First-principles data

Task: estimate the r²SCAN result for Tl3Nb4O12 (thallium niobium oxide) [R-3m, no. 166].
Answer: G 60 GPa and Young's modulus 153 GPa

Task: estimate the r²SCAN result for the (112) surface of TaW2Mo2 [I4/mmm].
Answer: vacuum work function 4.14 eV

Task: estimate the r2SCAN+rVV10 result for tetraindium tritelluride [Pnnm, no. 58].
Answer: crystallographic density Dx 6.22 g/cm³, formation energy with respect to competing phases -1 meV per atom and E_coh 2.96 eV/atom

Q: What does r²SCAN give for V4SiSb2 [I4/mcm, no. 140]?
A: The net magnetic moment μ is 0.00 μ_B/atom.

Task: estimate the a learned potential, on a structure that the potential relaxed and DFT didn't result for Hf3Mo2N4 (hafnium molybdenum nitride) [I4mm, no. 107].
Answer: volume of the MLFF-optimized structure without DFT optimization 11.82 A^3/atom, formation energy from a machine-learning potential on its own relaxed structure without DFT relaxation -1.286 eV/atom and machine-learned force field energy above the hull of competing phases (MLFF-optimised geometry, not optimised by DFT) 106 meV per atom

Q: What does r²SCAN give for NbNa2AsO6 [Ima2, no. 46]?
A: The net magnetic moment μ is 0.00 μ_B/atom.

Q: What does r²SCAN give for Zn2NiO4 (zinc nickel oxide) [P4122, no. 91]?
A: The E_f is -1.35 eV/atom.

Task: estimate the r²SCAN result for SnB6 (tin boride) [P3m1, no. 156].
Answer: mean specific surface energy of the Wulff polyhedron 0.74 J m⁻², percentage area of the main crystallographic form in the equilibrium habit 65 %, flatness of the equilibrium crystal habit 3.44, Wulff shape elongation 1, equilibrium crystal shape (ECS) sphericity Ψ 0.70 and energy of formation of a 5 nm nanocrystal 0.169 eV/atom